Calculated properties

According to r2SCAN+U, orthorhombic cerium yttrium scandium oxide CeYSc2O6 (space group Pmn21, No. 31) has a volume of 13 Å³/atom.
According to r2SCAN, trigonal HfBaRb2Ge2O8 (space group P-3m1, No. 164) has a volume of 16 Å³/atom.
At the r2SCAN+U level, K2MnAuBr6 (space group P21/c) shows a volume of 30 Å³/atom.
According to r2SCAN+D3, OsC2O2I3 (space group Cm) has a volume of 29 Å³/atom.